DFT results

Compound & Case & Functional & E$_{vac}$ − E$_{CBM}$ [eV] \\
\hline
Pb$_{3}$S$_{2}$Br$_{2}$ & (001)-cut slab, thickness ≈ 8 Å, indices referred to the ordered cell, I substituted for the outermost Br & PBEsol & 3.78 \\